Relaxed structures from a DFT study of a free-standing 0.65 nm diameter [2-1-10] nanowire of VSi2 (P6222); 12 atoms per repeat

They can include metastable forms, forms that only their symmetry keeps from distorting, and reference structures, such as a clean host or a free molecule. Many lattices were held, and may come from another functional.

A wire (8 Si and 4 V atoms, spin-polarized), relaxed in r2SCAN:
12
Lattice="4.5326 0 0 0 16.5 0 0 -8.25 14.2894" pbc="T F F"
Si 3.368 3.11 4.497
Si 2.647 5.546 4.871
V 1.137 3.553 5.223
Si 2.677 1.794 6.431
Si 1.101 5.451 6.672
V 3.517 4.162 6.85
Si 3.11 6.676 7.007
Si 1.03 3 7.582
V 3.276 2.728 8.821
V 4.437 5.443 8.767
Si 2.199 4.958 9.074
Si 0.976 3.078 9.94
